r2SCAN gives CdSn2As2 in R-3m a V/N of 24.7 Å^3/atom.